crystal  case  theory  remark  quadrupole coupling C_Q of ¹⁷O [MHz]
amorphous InGaZnO4 of low density (5.24 g/cm³)  O atom (bonded to 1 Ga and 3 Zn at 1.82 to 2.09 Å), defect-free, quenched sample 4  r²SCAN with semicore states  such values missed their lab check; a learned potential made the glass  -2.92